Calculations on the reaction 1/2 O2(g) → O(surface) on InP(110) + 16.3 O/nm² (adsorbed on the bare surface) (1.47 nm² surface cell) with r2SCAN+rVV10 (remark: this method missed its lab check on metals; a rebuilt layer, which a real surface needn't reach) yield a mean energy of reaction for building up this coverage from zero of -3.14 eV and an average ΔE of reaction over the coverage range from 12.2 per nm² to the present coverage of -3.15 eV. Calculations on the band of the rock of CH2 bonded to C and Si (mixed with the Si-C stretch of CH2 bonded to C and Si; the lower in wavenumber of 2 such; one mode per cell) at the reacting site after the step O-H* + Si(nPr)Cl3 → O-Si(nPr)Cl2* + HCl on hydroxyl-covered (0001) face of alpha-Al2O3 with 15.3 bridged OH groups/nm² (cell area 1.4 nm²) with rev-vdW-DF2 (remark: such values missed their lab check in r2SCAN+rVV10; the product may have lower forms) yield a harmonic vibrational wavenumber ν̃ of 724 cm⁻¹. Calculations on the removal of one surface atom as AlF3(g) on 3/4-ML F-covered AlN(0001) (ML = one F per top Al) after uptake of 1.0 HF per nm² (1.00 nm² surface cell) with HSE06//r2SCAN+rVV10 (remark: not checked against measurements; a rebuilt layer, which a real surface needn't reach; an upper bound; the polar slab has an unscreened field) yield a removal energy at the easiest site found, with any ligands taken from the surface of 5.36 eV. Calculations on the band of the bend of SiH bonded to Ge and two Si (2 modes per cell) beside the reacting site before the step SiH2Cl2(g) → SiH2Cl* + Cl* (at two bonded surface atoms (bare Ge and bare Ge)) on otherwise H-passivated (110) surface of Si (cell area 1.3 nm²) with r2SCAN+rVV10 (remark: not checked against measurements) yield an IR band intensity per simulation cell (electric field along the surface normal) of 1.8 km/mol. With rev-vdW-DF2, we obtain for inward migration of oxygen at the Al/Co-terminated (110) surface of CoAl (3 O adatoms per cell (4.4 per nm²), the least tightly bound one going from its lowest-energy absorbed state up to 2.15 Å deep to the lowest-energy one 2.15–4.3 Å deep, the rest staying on the surface) (remark: not checked against measurements; not the effective barrier, as the route passes a lower minimum that would trap the atom) an energy of the saddle point relative to the starting site, without zero-point energy of 1.42 eV. With HSE06//r2SCAN+rVV10, we obtain for the reaction H2O(g) → O(surface) + H2(g) on Ge(100)-(2×1)-Cl with Cl–Ge–Ge–Cl dimers, after uptake of 0.8 O per nm² (1.28 nm² surface cell) (remark: r2SCAN+rVV10 missed its lab check on metals; a rebuilt layer, which a real surface needn't reach) a mean energy of reaction for building up this coverage from zero of 0.29 eV. With r2SCAN, we obtain for Co incorporated on the Hf sublattice (CoHf) in hafnon (hafnium orthosilicate) (energetically preferred configuration in each charge state) (remark: not checked against measurements) a defect relaxation volume in charge state -1 at EF = E_VBM of -2.9 Å3 and a V_rel (q = -1, EF = CBM) of -6.8 Å3. Calculations on Pt migration along the Ti-terminated Ir(111)/TiN(111) coincidence interface (16:13 coincidence cell, rotation angle 13.9°, TiN strained by 0.8% and 0.8%) with RPBE (remark: the same calculation in r2SCAN missed its lab check; an idealized interface) yield an E(substitutional Pt) − E(most stable Pt state there) of 0.00 eV.